Q: What does r²SCAN give for ThCuSi in P-6m2, #187?
A: The average QTAIM charge of Th is 1.73 e, the average QTAIM charge of Cu is -0.76 e and the average QTAIM charge of Si is -0.97 e.